Simulation summary

Ti$_{2}$Te(1 0 1) surface [I4/mmm, no. 139], 13.0 Å slab
functional: DFT-HSE06
work function φ: 2.48 eV

Ta$_{5}$Rh$_{4}$Pt(1 1 0) surface [P4/mmm, no. 123], 4.0 Å slab
functional: r²SCAN+D3(BJ)+SOC
work function φ: 4.19 eV

CdSn$_{2}$As$_{2}$(11$\bar{2}$0) surface [R$\bar{3}$m, no. 166], 8.1 Å slab
functional: DFT-r2SCAN
work function φ: 4.64 eV

TaWC$_{2}$(11$\bar{2}$0) surface [P$\bar{6}$m2, no. 187], 5.9 Å slab
functional: HSEsol
work function φ: 4.43 eV

MgFeIr$_{2}$(1 1 0) surface [Fm$\bar{3}$m, no. 225], 4.3 Å slab
functional: PBEsol+SOC
work function φ: 4.28 eV

Zr$_{4}$BTe$_{4}$(0 1 0) surface [C2/m, no. 12], 7.5 Å slab
functional: N12
work function φ: 3.77 eV

Hf$_{3}$MoRu$_{2}$(1 1 0) surface [P4/mmm, no. 123], 11.4 Å slab
functional: MS-B86bl
work function φ: 4.20 eV

YPdAs(1 0 0) surface [Pnma, no. 62], 10.4 Å slab
functional: TASK
work function φ: 0.97 eV

Mo$_{3}$Cr(1 1 0) surface [P4/mmm, no. 123], 8.7 Å slab
functional: DFT-PBEsol
work function φ: 4.68 eV

RuCoNi(1 0 0) surface [C2/m, no. 12], 15.7 Å slab
functional: DFT-r2SCAN
work function φ: 4.53 eV

Sc$_{2}$Pt$_{2}$Ga, film with its surfaces parallel to the (100) planes, roughly 8 angstroms thick, using the ordered phase's crystallographic axes
functional: DFT-HSE06
work function φ: 4.19 eV

Ti$_{2}$NbAl$_{5}$(1 0 0) surface [I4/mmm, no. 139], 9.8 Å slab
functional: DFT-r2SCAN
work function φ: 4.21 eV